{"formula": "GeH(GeH3)2–H + HF reaction in water (Ge–H cleavage, germanium cluster model)", "case": "1 further explicit water, etchant at 1 mol/L, direct path with no adduct", "xc": "r²SCAN-D4/SMD//B3LYP-D4", "remark": "this method missed its lab check; ωB97M-V's barriers for Ge and SiGe are far above those from measured etch rates", "Gibbs energy of activation at 25 °C taken as the largest increase from the reactants or any preceding minimum [kJ mol⁻¹]": 159.7, "log10(k_Eyring/s⁻¹) per bond at 25 °C with 1 mol/L etchant": -15.2}
{"formula": "aqueous reaction of H3PO4 with Si(OH)3–NHSi(OH)3 (a molecular model of silicon nitride) to cleave the Si–N linkage", "case": "plus 3 explicit H2O, etchant conc. 1 M, proceeding associatively", "xc": "r²SCAN-D4/SMD//B3LYP-D4", "remark": "this method missed its lab check; ωB97M-V's Si-N barriers are far below those from measured etch rates", "Gibbs energy of activation at 25 °C taken as the largest increase from the reactants or any preceding minimum [kJ mol⁻¹]": 25.7, "log10(k_Eyring/s⁻¹) per bond at 25 °C with 1 mol/L etchant": 8.3}
{"formula": "water-induced Si–F bond rupture facilitated by HF in Si(OSiH3)2(OH)–F (a cluster mimicking fluorinated SiO2) under aqueous conditions", "case": "3 added explicit waters, c(etchant) = 1 mol/L, associative path instead of the lowest path located", "xc": "ωB97M-V/SMD//B3LYP-D4", "remark": "this method missed its lab check", "Gibbs energy of activation at 25 °C taken as the largest increase from the reactants or any preceding minimum [kJ mol⁻¹]": 81.8}
{"formula": "aqueous reaction of HF with Si(NH2)2F–NH2 (a molecular model of silicon nitride) to cleave the Si–N linkage", "case": "3 added explicit waters, c(etchant) = 1 mol/L, associative path instead of the lowest path located", "xc": "LC-ωPBE-D3(BJ)/SMD//B3LYP-D4", "remark": "this method missed its lab check; ωB97M-V's Si-N barriers are far below those from measured etch rates", "Gibbs energy of activation at 25 °C taken as the largest increase from the reactants or any preceding minimum [kJ mol⁻¹]": 45.9}
{"formula": "aqueous Si(OSiH3)(OH)2-OSiH3 + HF reaction (Si–O cleavage, SiO2 cluster model)", "case": "plus 2 explicit H2O, etchant conc. 1 M, proceeding associatively", "xc": "LC-ωPBE-D3(BJ)/SMD//B3LYP-D4", "remark": "this method missed its lab check", "Gibbs energy of activation at 25 °C taken as the largest increase from the reactants or any preceding minimum [kJ mol⁻¹]": 70.3, "log10(k_Eyring/s⁻¹) per bond at 25 °C with 1 mol/L etchant": 0.5}
{"formula": "aqueous cleavage of the In-O bond of [In(OH)3-OSi(OH)3]⁻ (a cluster model of a silicate of In) by HF with H3O⁺", "case": "reactants plus 3 explicit H2O, preformed etchant complex conc. 1 M, incoming group attaches to the metal first", "xc": "LC-ωPBE-D3(BJ)/SMD//B3LYP-D4", "remark": "this method missed its lab check; the metal has fewer neighbors than in many solids, so may react far more easily than its film; the metal may hold too few waters; ωB97M-V's barriers on metals are below measured ones; forms with a further bridge, which can be much lower, were left out", "Gibbs energy of activation at 25 °C taken as the largest increase from the reactants or any preceding minimum [kJ mol⁻¹]": 32.4, "common logarithm of the transition-state theory (TST) rate per bond per second with 1 molar pre-associated etchant at 25 °C": 7.1}
{"formula": "aqueous cleavage of the Si-H bond of Si(OSiH3)3-H (a cluster model of silicon's native oxide) by HF2⁻ with NH4⁺", "case": "3 more waters included explicitly, 1 mol dm⁻³ etchant with its components already associated, proceeds associatively", "xc": "ωB97M-V/SMD//B3LYP-D4", "remark": "this method missed its lab check", "Gibbs energy of activation at 25 °C taken as the largest increase from the reactants or any preceding minimum [kJ mol⁻¹]": 78.7, "common logarithm of the transition-state theory (TST) rate per bond per second with 1 molar pre-associated etchant at 25 °C": -1.0}
{"formula": "F⁻-induced Si–N bond scission in the SiCN model cluster Si(CH3)2(NH2)-NHSiH3 in water", "case": "plus 3 explicit H2O, etchant conc. 1 M, proceeding associatively", "xc": "r²SCAN-D4/SMD//B3LYP-D4", "remark": "this method missed its lab check; ωB97M-V's Si-N barriers are far below those from measured etch rates", "Gibbs energy of activation at 25 °C taken as the largest increase from the reactants or any preceding minimum [kJ mol⁻¹]": 84.2, "log10(k_Eyring/s⁻¹) per bond at 25 °C with 1 mol/L etchant": -2.0}
{"formula": "aqueous reaction Y(OH)2(H2O)-OSi(OH)3 + H3PO4 (Y–O cleavage, Y silicate cluster model)", "case": "3 extra explicit H2O, [etchant] = 1 M, incoming ligand coordinates to the metal first", "xc": "ωB97M-V/C-PCM//B3LYP-D4", "remark": "this method missed its lab check; rough, as its top isn't a saddle; the metal has fewer neighbors than in many solids, so may react far more easily than its film; the metal may hold too few waters; ωB97M-V's barriers on metals are below measured ones; forms with a further bridge, which can be much lower, were left out", "overall free-energy barrier ΔG‡ (25 °C, largest climb from the reactants or any earlier minimum, even an off-pathway one) [kJ mol⁻¹]": 94.2, "log10(k_Eyring/s⁻¹) per bond at 25 °C with 1 mol/L etchant": -3.7}
{"formula": "NH2O⁻-induced Si–Si cleavage of Si(SiH3)(OH)2-SiH3 in water (cluster model for Si)", "case": "plus 3 explicit H2O, etchant conc. 1 M, proceeding associatively", "xc": "r²SCAN-D4/SMD//B3LYP-D4", "remark": "this method missed its lab check", "Gibbs energy of activation at 25 °C taken as the largest increase from the reactants or any preceding minimum [kJ mol⁻¹]": 36.0, "log10(k_Eyring/s⁻¹) per bond at 25 °C with 1 mol/L etchant": 6.5}
{"formula": "Si–N hydrolysis at Si(NH2)2-NH in cyclic Si(NH2)2NH(SiH2NH) (silicon nitride cluster model, aq, H3PO4-assisted)", "case": "3 added explicit waters, c(etchant) = 1 mol/L, associative path instead of the lowest path located", "xc": "LC-ωPBE-D3(BJ)/SMD//B3LYP-D4", "remark": "this method missed its lab check; ωB97M-V's Si-N barriers are far below those from measured etch rates", "Gibbs energy of activation at 25 °C taken as the largest increase from the reactants or any preceding minimum [kJ mol⁻¹]": 10.3}
{"formula": "Ge–H bond rupture by H2O attack on the Ge model cluster Ge(GeH3)(OH)2–H in liquid water", "case": "competing direct path, no adduct formed, not the lowest path found, 3 extra explicit waters, pure water", "xc": "r²SCAN-D4/SMD//B3LYP-D4", "remark": "this method missed its lab check; ωB97M-V's barriers for Ge and SiGe are far above those from measured etch rates", "Gibbs energy of activation at 25 °C taken as the largest increase from the reactants or any preceding minimum [kJ mol⁻¹]": 122.6}
{"formula": "aqueous cleavage of the Si-O bond of Si(OH)3-OGe(OH)3 (a cluster model of SiGe's oxide) by water (helped by H3PO4)", "case": "plus 3 explicit H2O, etchant conc. 1 M, proceeding associatively", "xc": "PBE0-D3(BJ)/SMD//B3LYP-D4", "remark": "this method missed its lab check", "Gibbs energy of activation at 25 °C taken as the largest increase from the reactants or any preceding minimum [kJ mol⁻¹]": 75.5, "log10(k_Eyring/s⁻¹) per bond at 25 °C with 1 mol/L etchant": -0.4}
{"formula": "aqueous-phase oxidation of Si(GeH3)3-GeH3 (a model cluster for SiGe) with H2O2 at the Si-Ge bond", "case": "3 additional explicit water molecules, 1 M etchant, stepwise oxidation", "xc": "PBE0-D3(BJ)/SMD//B3LYP-D4", "remark": "this method missed its lab check; ωB97M-V's barriers for Ge and SiGe are far above those from measured etch rates", "Gibbs energy of activation at 25 °C taken as the largest increase from the reactants or any preceding minimum [kJ mol⁻¹]": 128.7, "log10(k_Eyring/s⁻¹) per bond at 25 °C with 1 mol/L etchant": -9.8}
{"formula": "aqueous cleavage of the Si-O bond of SiH(SiH3)2-OH (a cluster model of silicon) by HF with H3O⁺", "case": "3 more waters included explicitly, 1 mol dm⁻³ etchant with its components already associated, proceeds associatively", "xc": "PBE0-D3(BJ)/SMD//B3LYP-D4", "remark": "this method missed its lab check", "Gibbs energy of activation at 25 °C taken as the largest increase from the reactants or any preceding minimum [kJ mol⁻¹]": 46.6, "common logarithm of the transition-state theory (TST) rate per bond per second with 1 molar pre-associated etchant at 25 °C": 4.6}
{"formula": "Si–Cl bond scission by OH⁻(aq) in the SiH(SiH3)2–Cl cluster representing a halogen-etched Si surface", "case": "direct mechanism with no adduct intermediate, 3 additional explicit waters, etchant concentration 1 mol/L", "xc": "ωB97M-V/SMD//B3LYP-D4", "remark": "this method missed its lab check; rough, as its top isn't a saddle", "Gibbs energy of activation at 25 °C taken as the largest increase from the reactants or any preceding minimum [kJ mol⁻¹]": 36.2, "log10(k_Eyring/s⁻¹) per bond at 25 °C with 1 mol/L etchant": 6.5}